1. CsRb4I2Cl3 (Immm): optB88-vdW (remark: doubtful: it includes the strain energy of another functional's geometry) heat of formation -2.03 eV/atom